Computed values

Crystal; System; Functional; Remark; Log10 of the uptake rate on TiSi2(001) over that on SiO2 (250 °C); Log10 of the uptake rate on TiSi2(001) over that on SiO2 (400 °C); Log10 of the uptake rate on TiSi2(001) over that on SiO2 (550 °C)
bare C54-TiSi2(001) versus amorphous SiO2 with 4.1 OH per nm²; "initial uptake of MoCl5 after the inhibitor trimethoxy(propyl)silane (100 Pa; a layer with a one-molecule gap in each cell wherever it stays), precursor at 10 Pa"; transition-state theory on rev-vdW-DF2//r2SCAN+rVV10 (no better than guessing on published processes); "this method missed its lab check on sticking probabilities; first steps on ideal surfaces, not a film's selectivity; one patch of a glass that a learned potential made; the slab has a lower form; this approach missed its lab check on selectivity; uptake on SiO2 may be too low; uptake on TiSi2(001) is rough"; 2.0; 2.5; 2.8